First-principles data

We ran DFT-PBEsol on the vanadium cobalt telluride VCo3Te4 (space group P-43m, cubic) and found that its minimum optical phonon frequency ω_min at the Γ point (imaginary modes negative) is 65.18 cm^-1.
When Mg2RuGa3 intermetallic (space group R-3m, rhombohedral) (-3% (0001) biaxial strain, out-of-plane dimension fixed) is calculated with SevenNet-l3i5 (machine-learned potential), the minimum optical phonon frequency ω_min at the Γ point (imaginary modes negative) is 40.51 cm^-1.
We ran DFT-HSE06 on Rh5Zn (space group P4/mmm) and found that its minimum optical phonon frequency ω_min at the Γ point (imaginary modes negative) is 89.10 cm^-1.
We ran PET-OMAD-S (machine-learned potential) on Cd4SSe2Te (space group R3m, rhombohedral) and found that its minimum optical phonon frequency ω_min at the Γ point (imaginary modes negative) is 44.32 cm^-1.
When Cu4Zn2Sn2Se7S (space group P1, triclinic) (external pressure of 3 GPa) is calculated with DFT-PBEsol, the minimum optical phonon frequency ω_min at the Γ point (imaginary modes negative) is 33.76 cm^-1.
We ran PET-MAD-S 1.6+D3(BJ) (machine-learned potential) on AgAuBr2Cl2 (space group P-1) (-4.5% biaxial strain in the (001) plane, other dimensions held) and found that its minimum optical phonon frequency ω_min at the Γ point (imaginary modes negative) is 30.12 cm^-1.
We ran HSEsol on the lanthanum tantalum arsenide LaTaAs (space group P4/nmm, tetragonal) and found that its minimum optical phonon frequency ω_min at the Γ point (imaginary modes negative) is 94.24 cm^-1.
We ran DFT-HSE06 on the strontium magnesium antimonide Sr2MgSb2 (space group Cmc2_1, orthorhombic) (uniaxial strain ε = -0.8% along [001]) and found that its minimum optical phonon frequency ω_min at the Γ point (imaginary modes negative) is 60.37 cm^-1.